Simulation summary

Si (P1̄, triclinic), neutral V_{Si} defect (site 4 of 4), 32-atom supercell, referenced to the pure elements by DFT (r2SCAN) (remark: doubtful: it includes the strain energy of another functional's geometry) -> E_form 3.09 eV
nevskite (BiSe), neutral V_{Se} defect (site 1 of 3), bismuth-rich, 36 atoms/cell by SevenNet-0+D3(BJ) (machine-learned potential) -> E_form 0.98 eV